thallium metal in P6_3/mmc was studied in PW91, where its average DOS within approximately ±0.2 eV of the Fermi level equals 0.430 states/eV per atom and its mean Fermi speed equals 10.91 10⁵ m/s.
Within DFT (r2SCAN), AgAl3 in P-6m2 is found to have an average DOS within approximately ±0.2 eV of the Fermi level of 0.312 states/eV per atom and a mean Fermi speed of 10.80 10⁵ m/s.
Within r²SCAN+rVV10, VIr3 in Pm-3m is found to have an average DOS within approximately ±0.2 eV of the Fermi level of 0.482 states/eV per atom and a mean Fermi speed of 5.188 10⁵ m/s.
Within DFT (r2SCAN), ZnCu in P6_3/mmc is found to have an average DOS within approximately ±0.2 eV of the Fermi level of 0.292 states/eV per atom, an isotropically averaged Drude plasma energy of 9.195 eV, an ab-plane unscreened plasma frequency of 9.068 eV, a Drude ħω_p (c-axis component) of 9.445 eV, a mean ρ0 × λ over crystal directions of 7.208 10⁻¹⁶ Ω m² and a ρ0λ within the basal plane of 6.994 10⁻¹⁶ Ω m².
Within DFT (PBEsol), HfCu2In in Fm-3m is found to have an average DOS within approximately ±0.2 eV of the Fermi level of 0.319 states/eV per atom, a mean Fermi speed of 7.395 10⁵ m/s, a polycrystalline shear modulus in the Voigt-Reuss-Hill approximation of 56.08 GPa, a Hill-averaged Young's modulus of 148.3 GPa, an elastic tensor component C11 of 181.1 GPa and an elastic tensor component C12 of 117.4 GPa.
beta′-TiNi2Al was studied in revTPSS, where its average DOS within approximately ±0.2 eV of the Fermi level equals 0.844 states/eV per atom and its mean Fermi speed equals 2.937 10⁵ m/s.
fcc elemental silver ((001) in-plane biaxial strain of -3%, no out-of-plane cell relaxation) was studied in SCC-DFTB (tight binding), where its average DOS within approximately ±0.2 eV of the Fermi level equals 0.320 states/eV per atom, its mean Fermi speed equals 12.02 10⁵ m/s, its ΔE vs. the undeformed cell equals 24.05 meV atom⁻¹ and its half-trace of the in-plane stress tensor (compression negative) equals -7.132 GPa.
Within DFT (PBEsol), AlGa2 in Fm-3m (remark: doubtful) is found to have an average DOS within approximately ±0.2 eV of the Fermi level of 0.418 states/eV per atom and a mean Fermi speed of 12.22 10⁵ m/s.